r2SCAN meta-GGA predicts that Sr2Pt4Ga3As [P-4m2] has a formation energy of -0.9 eV per atom.

r2SCAN meta-GGA gives PaSr2Rb3O6 [C2/m, monoclinic] a formation energy of -2.8 eV per atom.

r2SCAN meta-GGA predicts that Zr2Ag3In3 [Pmmm] has a formation energy of -0.2 eV per atom.

r2SCAN meta-GGA predicts that CrW2Ta3 [Cmmm, orthorhombic] has a formation energy of 0.0 eV per atom.

r2SCAN+rVV10 gives AmICl [Pnma, orthorhombic] a formation energy of -2.2 eV per atom.

r2SCAN meta-GGA predicts that LiPt [P-6m2] has a formation energy of -0.6 eV per atom.

r2SCAN meta-GGA gives Zn3Au12Cr [P4/mmm, tetragonal] a formation energy of -0.1 eV per atom.

r2SCAN meta-GGA predicts that Sn2OF2 [P42/nmc, tetragonal] has a formation energy of -1.9 eV per atom.

r2SCAN meta-GGA predicts that PdIr2Mg3Y3 [P-62m, hexagonal] has a formation energy of -0.7 eV per atom.

r2SCAN meta-GGA gives beta-Sr2GeN2 a formation energy of -0.8 eV per atom.

r2SCAN+rVV10 gives ordered ScI1.5Br0.5 [C2/m, monoclinic] a formation energy of -1.4 eV per atom.

r2SCAN meta-GGA gives Na4Sm3TmS8 [R-3m] a formation energy of -2.1 eV per atom.

r2SCAN meta-GGA predicts that InSrBa [I4mm, tetragonal] has a formation energy of -0.4 eV per atom.

r2SCAN meta-GGA predicts that Co4FeMn3 [P4/mmm, tetragonal] has a formation energy of -0.2 eV per atom.

r2SCAN+rVV10 predicts that Rb3Ba2NpSe6 [C2/m] has a formation energy of -1.8 eV per atom.

r2SCAN meta-GGA predicts that Sr4Sb6O19 [I23, cubic] has a formation energy of -2.1 eV per atom.

r2SCAN meta-GGA predicts that PtFe4W [F-43m, cubic] has a formation energy of 0.0 eV per atom.

r2SCAN meta-GGA gives La8Co3 [R-3] a formation energy of 0.0 eV per atom.

r2SCAN meta-GGA gives SnCa7Ge2N2 [Cmmm, orthorhombic] a formation energy of -0.9 eV per atom.

r2SCAN+rVV10 predicts that C28H22Cl4N2Pt [P-1, triclinic] has a formation energy of 0.0 eV per atom.

r2SCAN meta-GGA gives Pd4LaS2 [P42/mnm, tetragonal] a formation energy of -0.8 eV per atom.

r2SCAN meta-GGA predicts that Cd2Rb3SbO6 [C2/m, monoclinic] has a formation energy of -1.5 eV per atom.

r2SCAN meta-GGA gives LaPt2Cu [R-3m] a formation energy of -0.8 eV per atom.

r2SCAN meta-GGA predicts that InIr5Ca2B2 [P4/mbm, tetragonal] has a formation energy of -0.5 eV per atom.